First-principles data

DD-RSH-CAM run on B-Ta2O5 (space group C2/c), K-on-Ta substitution (KTa) (remark: this charge state isn't settled) finished: distance from the K atom to its nearest neighbour, O (charge +4) = 2.50 Å, displacement of the K atom from the lattice site (charge +4) = 1.00 Å, distance from the K atom to its nearest neighbour, O (charge +1) = 2.46 Å, displacement of the K atom from the lattice site (charge +1) = 1.21 Å, distance from the K atom to its nearest neighbour, O (charge -1) = 2.42 Å, displacement of the K atom from the lattice site (charge -1) = 0.88 Å
DD-RSH-CAM run on bixbyite In2O3, K-on-In substitution (KIn), site 8a, first coordination shell 6 × O, average site–O distance 2.18 Å (remark: this charge state isn't settled) finished: distance from the K atom to its nearest neighbour, O (charge +4) = 2.41 Å, displacement of the K atom from the lattice site (charge +4) = 0.92 Å, distance from the K atom to its nearest neighbour, O (charge +1) = 2.38 Å, displacement of the K atom from the lattice site (charge +1) = 0.85 Å, distance from the K atom to its nearest neighbour, O (charge -1) = 2.50 Å, displacement of the K atom from the lattice site (charge -1) = 0.02 Å
r²SCAN run on rutile (TiO2), interstitial K (K_{i}) finished: distance from the K atom to its nearest neighbour, O (charge +1) = 2.27 Å, distance from the K atom to its nearest neighbour, O (charge 0) = 2.28 Å
r²SCAN run on zircon (ZrSiO4), interstitial K (K_{i}) (remark: this charge state isn't settled) finished: distance from the K atom to its nearest neighbour, O (charge -1) = 2.21 Å
DD-RSH-CAM run on rhombohedral TiBaO3, interstitial K (K_{i}) (remark: this charge state isn't settled) finished: distance from the K atom to its nearest neighbour, O (charge +1) = 2.21 Å, distance from the K atom to its nearest neighbour, O (charge 0) = 2.23 Å
DD-RSH-CAM run on inverse spinel SnZn2O4 (space group P4_122), interstitial K (K_{i}) finished: distance from the K atom to its nearest neighbour, O (charge +1) = 2.23 Å